Within PET-MAD-S 1.6 (machine-learned potential), In4NPAs2 [P3m1, #156] (remark: without LO-TO splitting) is found to have a highest zone-center phonon frequency of 515 cm-1.